Relaxed structures from a DFT study of the aqueous cleavage of the Si-N bond of Si(OH)3-NH2 (a cluster model of silicon nitride) by OH⁻; 6 further explicit waters

They can include metastable forms and fragments. Learned potentials proposed many of the starting structures.

The reactants' complex (18 H, 1 N, 10 O and 1 Si atoms, charge -1, singlet), relaxed in B3LYP-D4 in a continuum of water:
30
pbc="F F F"
O -0.744 -0.068 0.097
Si -0.23 -0.971 -1.12
O -1.184 -2.296 -1.396
O -0.252 -0.241 -2.604
N 1.437 -1.401 -0.82
O 1.076 2.184 -2.46
O -2.431 -3.315 0.847
O 0.75 -0.124 2.291
O 1.873 2.257 1.411
O 2.979 0.966 -0.849
O -0.443 2.527 -0.149
O -2.85 -0.714 1.511
H -1.275 2.988 0.029
H -1.612 -2.716 -0.612
H 0.233 0.618 -2.655
H 1.862 -2.021 -1.512
H 1.628 -1.789 0.105
H 1.854 1.818 -1.973
H -2.679 -2.415 1.185
H -3.271 -3.749 0.637
H 0.145 -0.04 3.043
H 0.159 -0.13 1.478
H 1.556 1.434 1.854
H 1.078 2.546 0.911
H 2.465 0.111 -0.832
H 2.694 1.431 -0.029
H -0.633 1.539 -0.049
H 0.488 2.49 -1.733
H -2.046 -0.43 0.968
H -2.629 -0.491 2.427

The products' complex (18 H, 1 N, 10 O and 1 Si atoms, charge -1, singlet), relaxed in B3LYP-D4 in a continuum of water:
30
pbc="F F F"
O 0.688 -1.301 -1.111
Si -0.603 -1.383 -0.069
O -0.372 -2.619 1.005
O -0.853 0.034 0.637
N 2.84 -0.099 0.008
O -1.88 -1.926 -0.965
O -2.706 0.209 -2.556
O 0.505 0.555 2.822
O 0.033 0.775 -2.893
O 1.54 -1.96 2.887
O -3.105 1.27 -0.009
O 0.225 2.197 -0.494
H 1.515 -0.862 -0.719
H 0.323 -2.459 1.688
H -0.174 1.388 -0.055
H 3.588 -0.738 0.286
H 2.526 0.375 0.859
H 3.266 0.614 -0.587
H -2.921 0.713 -1.737
H -1.784 0.479 -2.775
H 1.124 1.264 2.596
H -0.027 0.388 1.98
H 0.115 1.442 -2.173
H 0.316 -0.047 -2.432
H 2.419 -1.968 2.479
H 1.278 -1.003 2.922
H -2.931 2.217 0.095
H -2.261 0.813 0.291
H -0.439 2.893 -0.383
H -2.246 -1.263 -1.597

An intermediate (18 H, 1 N, 10 O and 1 Si atoms, charge -1, singlet), relaxed in B3LYP-D4 in a continuum of water:
30
pbc="F F F"
O 0.95 1.361 2.5
Si 0.599 0.577 1.042
O 1.924 0.031 0.126
O -0.898 0.031 0.77
N 0.998 -1.113 2.137
O -2.177 0.608 -1.492
O 1.056 -2.08 -1.526
O -2.427 -0.402 2.868
O 1.201 2.164 -2.504
O -1.23 -2.449 0.009
O 0.524 2.079 0.101
O -0.078 -0.186 -3.278
H 0.96 2.324 2.399
H 2.209 0.657 -0.554
H -1.697 0.439 -0.629
H 1.934 -1.116 2.55
H 0.918 -1.959 1.568
H -1.531 0.321 -2.171
H 1.462 -1.399 -0.945
H 0.236 -2.331 -1.038
H -1.131 -1.49 0.322
H -1.834 -0.21 2.076
H 0.328 -1.211 2.904
H 0.805 2.952 -2.904
H -2.406 0.41 3.394
H -2.019 -2.447 -0.553
H 0.921 2.187 -1.547
H -0.351 2.49 0.152
H 0.416 0.64 -3.063
H 0.34 -0.879 -2.716
